compound	system	theory	remark	result
amorphous In-Ga oxide (In:Ga = 1:5)	Ga atom (bonded to 4 O; 2.70 Å from the defect) at interstitial H (charge +1; as a hydroxyl; nearest metals Ga at 2.5 Å, Ga at 2.5 Å, Ga at 2.7 Å, Ga at 2.8 Å and Ga at 3.1 Å)	r²SCAN	such values missed their lab check; a learned potential made the glass	gallium-71 quadrupolar coupling C_Q -16.7 MHz; quadrupolar asymmetry 0.34
Al–Ge pair (neutral atoms, isolated)	lowest-energy state found, with respect to the isolated atoms	scalar-relativistic CCSD(T)	not checked against measurements	pair interaction energy at an interatomic distance of 0.2 Å 7956.7 eV; pair interaction energy at an interatomic distance of 0.25 Å 4997.1 eV; pair interaction energy at an interatomic distance of 0.3 Å 3269.4 eV; pair interaction energy at an interatomic distance of 0.35 Å 2210.8 eV; pair interaction energy at an interatomic distance of 0.4 Å 1542.5 eV; pair interaction energy at an interatomic distance of 0.45 Å 1113.0 eV